Simulation summary

We ran DFT (r2SCAN) on TaBP2O9 in I-4c2 and found that its magnetic moment per atom is 0.00 μB/atom.
We ran r2SCAN, from the optical spectrum on orthorhombic AlK6As2 in Ibam, No. 72 (wavelength: 555, thickness: 200) and found that its intraband plasma energy ħω_p is 1.79 eV.
We ran DFT (r2SCAN) on tetragonal SnRu4TaYGe in P4/mmm, No. 123 and found that its bulk modulus K is 205 GPa.
We ran r2SCAN+rVV10 on orthorhombic CuRb3O2F2 in Immm, No. 71 and found that its ΔE_f is -2.01 eV per atom.